| Formula | Space group | Functional | Result |
|---|---|---|---|
| MnGa2PuO8 | Cmmm | DFT-r2SCAN | electron mass (along c) 1.4 m_e; electron mass (along a) 1.5 m_e; electron mass (along b) 3.5 m_e |
| Sr2AlWO6 | I4/mmm | r2SCAN+U | electron mass (in the ab plane) 1.4 m_e; electron mass (along c) 0.78 m_e |